amorphous InGaZnO4 quenched at 3 K/ps, Zn atom (bonded to 4 O; to 5 O without the defect; 2.32 Å from the defect) at an O vacancy (charge +2; the missing O was bonded to 1 In, 1 Ga and 2 Zn; nearest metals Zn at 2.1 Å, Zn at 2.3 Å, In at 2.5 Å, Zn at 3.0 Å and Ga at 3.1 Å) by DFT (r2SCAN) (remark: such values missed their lab check; a learned potential made the glass; includes a lasting rearrangement of the glass) -> ⁶⁷Zn NMR quadrupolar coupling parameter C_Q -20.6 MHz, η_Q 0.78